## Li3BiTe (space group P4/nmm)
r²SCAN+rVV10 results
magnetic moment: 0.0 μB/atom

## Be₃PoTe₂ (space group Cmc2₁, orthorhombic)
hybrid DFT (HSE06) results
calculated smallest valence-to-conduction band separation at the same k-point: 2.91 eV

## NdCu3Al4O12 (space group Im-3)
r²SCAN+U results
crystallographic density D_x: 5.75 g/cm³
energy above the lowest-energy combination of other phases: 16 meV/atom

## Bi₃DyPbSi₃O₁₃ (space group P3̄, trigonal)
DFT (r2SCAN) results
crystallographic density D_x: 7.43 g/cm³
energy above the lowest-energy combination of other phases: 10 meV/atom